First-principles data

CCSD(T)//ωB97X-D3(BJ) run on gas-phase ion-pair formation e⁻ + Ni(EtCp) → Ni⁺ + EtCp⁻ + e⁻ (remark: not checked against measurements) finished: thermodynamic threshold energy at 0 K = 9.07 eV
ωB97M-V//ωB97X-D3(BJ) run on gas-phase ion-pair formation e⁻ + SnMe(NH2)3 → SnMe(NH2)2⁺ + NH2⁻ + e⁻ (remark: not checked against measurements) finished: thermodynamic threshold energy at 0 K = 8.79 eV
PBE0-D3(BJ)//ωB97X-D3(BJ) run on gas-phase dissociative ionization e⁻ + Mo(MeCp)(CO)2(NO) → Mo(MeCp)(CO)2⁺ + NO + 2 e⁻ (remark: not checked against measurements; a ground state's spin is unsure) finished: thermodynamic threshold energy at 0 K = 10.26 eV
r2SCAN-D4//ωB97X-D3(BJ) run on MoBr⁺ + Br + 2e⁻ channel in electron ionization of gaseous MoBr2 (remark: not checked against measurements) finished: thermodynamic threshold energy at 0 K = 11.60 eV
PBE0-D3(BJ)//ωB97X-D3(BJ) run on the gas-phase ion-pair formation e⁻ + InMe2(AsH3) → InMe2⁻ + AsH3⁺ + e⁻ (remark: not checked against measurements) finished: thermodynamic threshold energy at 0 K = 8.75 eV
ωB97M-V//ωB97X-D3(BJ) run on SF4 + F⁺ + 2e⁻ channel in the electron ionization of gas-phase SF5 (remark: not checked against measurements) finished: thermodynamic threshold energy at 0 K = 19.02 eV
ωB97M-V//ωB97X-D3(BJ) run on ReO2F + F⁻ channel of DEA to gaseous ReO2F2 (remark: not checked against measurements) finished: thermodynamic threshold energy at 0 K = 0.85 eV
ωB97M-V//ωB97X-D3(BJ) run on the gas-phase dissociative electron attachment e⁻ + CF3C≡CH → CF3CC⁻ + H, parent molecule: 3,3,3-trifluoropropyne (remark: not checked against measurements) finished: thermodynamic threshold energy at 0 K = 1.70 eV
r2SCAN-D4//ωB97X-D3(BJ) run on dissociative electron attachment to gas-phase OsBr2 yielding OsBr⁻ + Br (remark: not checked against measurements; includes a large, rough spin-orbit shift) finished: thermodynamic threshold energy at 0 K = 1.59 eV
r2SCAN-D4//ωB97X-D3(BJ) run on the gas-phase dissociative electron attachment e⁻ + MoOCl(NEt2) → MoOCl⁻ + NEt2 (remark: not checked against measurements; a ground state's spin is unsure) finished: thermodynamic threshold energy at 0 K = 2.00 eV
r2SCAN-D4//ωB97X-D3(BJ) run on dissociative attachment of an electron to an isolated ZnCl(OAc) molecule to give atomic chlorine and the rearranged anion Zn(OAc)⁻ (remark: not checked against measurements) finished: thermodynamic threshold energy at 0 K = 2.72 eV
r2SCAN-D4//ωB97X-D3(BJ) run on gas-phase dissociative electron attachment e⁻ + AlMe3(PH3) → AlMe3⁻ + PH3 (remark: not checked against measurements) finished: thermodynamic threshold energy at 0 K = 0.39 eV